melt-quenched amorphous InGaZnO4 (quench rate 270 K/ps), H atom (of a hydroxyl; nearest O at 0.975 and 1.99 Å; its O has Ga at 2.01 Å (which has 4 O), Zn at 2.09 Å (5 O), In at 2.23 Å (5 O)) at an O vacancy holding two H (charge +2; as one H on metal and a hydroxyl; the missing O was bonded to 2 In, 1 Ga and 1 Zn; nearest metals Ga at 1.7 Å, Zn at 2.2 Å, In at 2.3 Å, In at 2.3 Å and In at 3.7 Å); HSE06 on r2SCAN geometries (remark: such values missed their lab check, which had only other elements; a learned potential made the glass); ²H NMR quadrupolar coupling parameter C_Q 0.268 MHz; asymmetry parameter η of the electric field gradient tensor 0.00